Calculated properties

orthorhombic Ta₆W₅Mo (space group Immm, orthorhombic) / r2SCAN / volume: 16.8 Å³/atom